LAK on r²SCAN geometries predicts that an O atom (bonded to 2 In and 1 Ga; 3.76 Å from the defect) at an O vacancy holding one H (charge +1; as H on metal; the missing O was bonded to 2 Ga and 1 Zn; nearest metals Ga at 1.8 Å, Ga at 2.1 Å, Zn at 2.7 Å, In at 3.6 Å and In at 3.9 Å) in reduced-density amorphous InGaZnO4 (ρ = 5.24 g cm⁻³) (remark: such values missed their lab check; a learned potential made the glass) has a NQCC C_Q for ¹⁷O of 5.23 MHz.